Task: estimate the r²SCAN result for the (100) facet of MnPdPt (Pnma).
Answer: work function Φ 4.52 eV

Task: estimate the GGA-PBEsol result for BaTi2Bi2 (I4/mmm).
Answer: K0 53 GPa